First-principles data

At the DFT (r2SCAN) level, a Ga atom (with a share of the trapped electrons; neighbours O at 1.83, 1.92 and 1.92 Å; nearest metal Zn at 2.57 Å; 4.31 Å from the defect) at interstitial H (charge -1; as a hydroxyl; nearest metals Zn at 2.4 Å, Zn at 2.5 Å, In at 2.7 Å, Zn at 2.8 Å and Zn at 3.3 Å) in amorphous In-Ga-Zn-O (In:Ga:Zn = 1:1:2) (remark: a learned potential made the glass; metals trap two of the electrons, and in HSE06 such forms are almost never as stable as charge +1; includes a lasting rearrangement of the glass) shows an additional s electron count in the atom's sphere compared with its defect-free value of 0.08.
At the DFT (r2SCAN) level, an In atom (with a share of the trapped electrons; neighbours O at 2.15, 2.21 and 2.26 Å; nearest metal Zn at 3.05 Å; 1.56 Å from the defect) at an O vacancy (charge 0; the missing O was bonded to 2 In and 1 Zn; nearest metals In at 1.6 Å, In at 1.9 Å, Zn at 3.4 Å, Zn at 3.4 Å and Zn at 3.5 Å) in a-InGaZnO4 at a low density of 5.53 g/cm³ (remark: a learned potential made the glass) shows an additional s electron count in the atom's sphere compared with its defect-free value of 0.20.
According to DFT (r2SCAN), a Zn atom (with a share of the trapped electrons; neighbours O at 1.93, 1.94 and 2.04 Å; nearest metal In at 2.82 Å; 1.92 Å from the defect) at an O vacancy (charge 0; the missing O was bonded to 3 In and 1 Zn; nearest metals Zn at 1.9 Å, In at 2.1 Å, In at 2.2 Å, In at 2.7 Å and Zn at 3.3 Å) in amorphous In-Zn oxide (In:Zn = 1:1) (remark: a learned potential made the glass; the structure isn't a minimum in HSE06; it may ionize in a larger cell) has an additional s electron count in the atom's sphere compared with its defect-free value of 0.05.
According to DFT (r2SCAN), an In atom (with a share of the trapped electrons; neighbours O at 2.15, 2.20, 2.31 and 2.42 Å; nearest metal In at 2.81 Å; 1.83 Å from the defect) at an O vacancy (charge 0; the missing O was bonded to 2 In and 2 Zn; nearest metals In at 1.3 Å, In at 1.8 Å, Zn at 2.3 Å, Zn at 2.7 Å and Ga at 3.5 Å) in amorphous In-Ga-Zn oxide (In:Ga:Zn = 2:1:1) (remark: a learned potential made the glass; includes a lasting rearrangement of the glass) has an additional s electron count in the atom's sphere compared with its defect-free value of 0.08.
According to DFT (r2SCAN), a Ga atom (with a share of the trapped electrons; neighbours O at 1.92, 1.93 and 1.99 Å; nearest metal Zn at 2.52 Å; 1.44 Å from the defect) at an O vacancy (charge 0; the missing O was bonded to 1 In, 1 Ga and 1 Zn; nearest metals Ga at 1.4 Å, Zn at 1.6 Å, In at 2.4 Å, Ga at 3.1 Å and In at 3.4 Å) in amorphous In-Ga-Zn oxide (In:Ga:Zn = 1:3:2) (remark: a learned potential made the glass) has an additional s electron count in the atom's sphere compared with its defect-free value of 0.12.
At the DFT (r2SCAN) level, a Ga atom (with a share of the trapped electrons; neighbours O at 1.88, 1.94 and 1.95 Å; nearest metal Ga at 2.43 Å; 3.97 Å from the defect) at interstitial H (charge -1; as a hydroxyl; nearest metals Ga at 2.4 Å, Ga at 2.4 Å, Ga at 2.5 Å, Ga at 2.8 Å and Ga at 3.2 Å) in Ga2O3 in the amorphous state (remark: a learned potential made the glass; metals trap two of the electrons, and in HSE06 such forms are almost never as stable as charge +1; includes a lasting rearrangement of the glass) shows an additional s electron count in the atom's sphere compared with its defect-free value of 0.12.
According to DFT (r2SCAN), a Ga atom (with a share of the trapped electrons; neighbours O at 1.83, 1.92 and 1.93 Å; nearest metal In at 2.58 Å; 2.47 Å from the defect) at interstitial H (charge -1; as a hydroxyl; nearest metals Zn at 2.4 Å, Ga at 2.5 Å, In at 2.5 Å, In at 3.0 Å and Ga at 3.2 Å) in amorphous In-Ga-Zn-O (In:Ga:Zn = 2:2:1) (remark: a learned potential made the glass; it may ionize in a larger cell; metals trap two of the electrons, and in HSE06 such forms are almost never as stable as charge +1) has an additional s electron count in the atom's sphere compared with its defect-free value of 0.10.
At the DFT (r2SCAN) level, an In atom (with a share of the trapped electrons; neighbours O at 2.15, 2.16, 2.23, 2.27 and 2.30 Å; nearest metal In at 2.96 Å; 4.3 Å from the defect) at interstitial H (charge -1; as a hydroxyl; nearest metals In at 2.7 Å, In at 2.8 Å, In at 2.8 Å, Ga at 2.9 Å and Zn at 3.3 Å) in amorphous In-Ga-Zn-O (In:Ga:Zn = 3:1:2) (remark: a learned potential made the glass; it may ionize in a larger cell; metals trap two of the electrons, and in HSE06 such forms are almost never as stable as charge +1) shows an additional s electron count in the atom's sphere compared with its defect-free value of 0.08.
At the DFT (r2SCAN) level, a Ga atom (with a share of the trapped electrons; neighbours O at 1.88, 1.89 and 1.92 Å; nearest metal Ga at 2.59 Å; 1.58 Å from the defect) at an O vacancy (charge 0; the missing O was bonded to 2 Ga and 2 Zn; nearest metals Ga at 1.4 Å, Ga at 1.6 Å, Zn at 2.1 Å, Zn at 2.6 Å and Ga at 3.4 Å) in amorphous GaZnO_x (Ga/Zn = 2/1) (remark: a learned potential made the glass) shows an additional s electron count in the atom's sphere compared with its defect-free value of 0.08.
According to DFT (r2SCAN), an In atom (with a share of the trapped electrons; neighbours O at 2.15, 2.17 and 2.18 Å; nearest metal Zn at 2.67 Å; 4.34 Å from the defect) at interstitial H (charge -1; as a hydroxyl; nearest metals In at 2.6 Å, In at 2.7 Å, In at 2.7 Å, Zn at 2.8 Å and Ga at 2.9 Å) in amorphous In-Ga-Zn-O (In:Ga:Zn = 5:1:6) (remark: a learned potential made the glass; metals trap two of the electrons, and in HSE06 such forms are almost never as stable as charge +1; includes a lasting rearrangement of the glass) has an additional s electron count in the atom's sphere compared with its defect-free value of 0.18.
According to DFT (r2SCAN), a Zn atom (with a share of the trapped electrons; neighbours O at 1.93, 1.95 and 2.08 Å; nearest metal Ga at 2.53 Å; 1.68 Å from the defect) at an O vacancy (charge 0; the missing O was bonded to 1 In, 1 Ga and 1 Zn; nearest metals Ga at 1.6 Å, Zn at 1.7 Å, In at 2.3 Å, In at 3.0 Å and Zn at 3.1 Å) in amorphous In-Ga-Zn oxide (In:Ga:Zn = 4:2:3) (remark: a learned potential made the glass) has an additional s electron count in the atom's sphere compared with its defect-free value of 0.05.
According to DFT (r2SCAN), a Ga atom (with a share of the trapped electrons; neighbours O at 1.92, 1.93 and 1.96 Å; nearest metal Ga at 2.58 Å; 1.51 Å from the defect) at an O vacancy (charge 0; the missing O was bonded to 2 Ga and 1 Zn; nearest metals Ga at 1.5 Å, Ga at 1.6 Å, Zn at 2.1 Å, Zn at 3.4 Å and Ga at 3.5 Å) in amorphous In-Ga-Zn-O (In:Ga:Zn = 1:2:1) (remark: a learned potential made the glass) has an additional s electron count in the atom's sphere compared with its defect-free value of 0.10.